Simulation summary

## AlHf4C3 (P6_3/mmc, no. 194), N substitutional on C (site 1 of 2), 16.7% N-doped
SCAN results
density of states within about 0.4 eV of the Fermi energy: 0.269 states/eV per atom